Ga2AlN3 (P3m1) by DFT (PBE) => elastic Debye temperature 678.5 K